1. the gas-phase oxidative addition Co(CO)2(NO) + HBr → CoHBr(CO)2(NO): ωB97X-D3(BJ) (remark: spin-contaminated; the path may end in a higher isomer of the product) Hirshfeld charge of the cobalt atom in the product 0.01 e